Q: What does transition-state theory on rev-vdW-DF2//r²SCAN+rVV10 give for the reaction Si2H6(g) → SiH3* + SiH3* (dissociative adsorption; the two halves go to facing atoms of two dimer rows) at whichever two nearby dimer atoms give the lowest path (bare Si and bare Si) on clean silicon (001) 2×1 surface under an equibiaxial in-plane strain of −1.5% (periodic surface cell, 2.29 nm²) (remark: r2SCAN+rVV10 missed its lab check on barriers; a state with two lone dangling bonds may have a lower, spin-polarized form)?
A: The log10 of the rate coefficient in s⁻¹ for crossing the barrier out of the adsorbed state at 800 °C is 10.0 and the log10 of the rate coefficient in s⁻¹ for crossing the barrier out of the adsorbed state at 1000 °C is 10.4.

Q: What does HSE06 hybrid DFT give for Zn-Ge co-doped wurtzite GaN with 4.17% Zn and 4.17% Ge on the cation sites (cell and ions relaxed to zero stress, one Ga44Zn2Ge2N48 SQS cell, single ferroelectric domain) (remark: the same calculation in r2SCAN+rVV10 missed its lab check)?
A: The d33 piezoelectric coefficient is 2.6 pm/V, the d31 piezoelectric coefficient is -1.3 pm/V, the d15 piezoelectric coefficient is -2.9 pm/V and the effective thin-film piezoelectric constant d33,f, clamped in plane, along c is 1.92 pm/V.

Q: What does a mean-field microkinetic model on rev-vdW-DF2 (worse than guessing on published processes) give for Ru-on-Ru(10-15) thermal ALD with the Ru(acac)2(CO)2 half-cycle followed by the NH3 half-cycle (doses: 10 Pa for 2 s then 100 Pa for 10 s, with 5 s purges, acac: acetylacetonate) (remark: this model missed its lab check; every site acts as a step edge in the model; the precursor already loosens a ligand as it lands; the model has no sink for the precursor's carbon, so any that stays limits growth; no growth of Ru, with solid C favoured; that may be false, as this functional puts deposition too far uphill)?
A: The net growth per cycle (GPC) of Ru at 200 °C is 0.00 atoms/nm², the net growth per cycle (GPC) of Ru at 300 °C is 0.00 atoms/nm² and the net growth per cycle (GPC) of Ru at 400 °C is 0.037 atoms/nm².

Q: What does ωB97M-V//r²SCAN+rVV10 with a CCSD(T) cluster correction give for the ligand transfer F* + HCl → Cl* + HF, which hands Cl to a top Si atom (originally bonded to 3 N and 1 F) on (0001)-oriented β-Si3N4 with a mixed surface termination of F (6.0 per nm²) and NH (6.0 per nm²) (1.50 nm^2 surface supercell) (remark: not checked against measurements)?
A: The adsorption energy of the unreacted molecule (negative = exothermic) is -0.26 eV, the E_rxn, isolated reactants to isolated products is 0.64 eV, the E(adsorbed products) − E(separated reactants) is 0.44 eV and the reaction energy of the product desorption step is 0.20 eV.